Simulation summary

PrInO3 [Pnma] / HSE06 / high-frequency dielectric constant 4.20 / refractive index 2.05 / Δn 0.043 / normal-incidence reflectivity from ε∞ 0.118 / high-frequency polarizability α∞ 8.55 Å³ per formula unit